Computed values

* V deposited on AlGaAs2(001): r2SCAN interfacial energy 0.435 J m⁻²
* Sr on CdSe(0001): r2SCAN interfacial energy -3.84 J m⁻²
* K deposited on Si(001): r2SCAN interfacial energy 0.140 J m⁻²
* copper–iron interface: r2SCAN interfacial energy 0.772 J m⁻², work of separation W_sep 3.32 J m⁻²
* PtSi deposited on ZnTe(110): r2SCAN interfacial energy 0.800 J m⁻²
* Lu3Si5 deposited on SiGe(110): r2SCAN interfacial energy 0.615 J m⁻²
* Eu deposited on Cd2SeTe(001): r2SCAN interfacial energy -5.31 J m⁻²
* Ag deposited on GaP(110): r2SCAN interfacial energy 0.997 J m⁻²
* Ca deposited on SiGe(110): r2SCAN interfacial energy -1.42 J m⁻²
* GdSi on Si(110): r2SCAN interfacial energy 0.934 J m⁻²
* CaGe2 deposited on Ge(111): r2SCAN interfacial energy 0.136 J m⁻²
* Tb deposited on InAs(110): r2SCAN interfacial energy -3.41 J m⁻²
* Ca deposited on Si(111): r2SCAN interfacial energy -1.73 J m⁻²
* Pd deposited on InAs(001): r2SCAN interfacial energy -0.754 J m⁻²
* Ti5Ge3 on ZnS(001): r2SCAN interfacial energy 0.0343 J m⁻²
* ErSi deposited on BAs(110): r2SCAN interfacial energy -0.127 J m⁻²
* Tl on InP(001): r2SCAN interfacial energy 0.750 J m⁻²
* NiSi deposited on Si(001): r2SCAN interfacial energy 1.37 J m⁻²
* Pt2Ge deposited on BeTe(110): r2SCAN interfacial energy 0.703 J m⁻²
* HfC deposited on BAs(110): r2SCAN interfacial energy 0.741 J m⁻²
* NbB2 deposited on ZnS(110): r2SCAN interfacial energy 1.06 J m⁻²
* CaSi deposited on BeTe(001): r2SCAN interfacial energy -0.672 J m⁻²
* C49-TiSi2 deposited on InGaAs2(110): r2SCAN interfacial energy 0.505 J m⁻²
* Ti5Si3 deposited on BeTe(001): r2SCAN interfacial energy 1.01 J m⁻²